Computed values

At the GGA-PBE level, a neutral carbon interstitial in ScTaC2 (space group R-3m, rhombohedral) (28-atom cell, from the pure elements) shows a formation enthalpy of 3.5 eV.